{"formula": "atomic I adsorbed on Co/Si-terminated CoSi(100) precovered with 3.4 CH2CHCH2 per nm²", "case": "1.17 nm² cell", "xc": "rev-vdW-DF2", "shortest I-Co distance (adsorbate I, surface Co) [Å]": 2.57}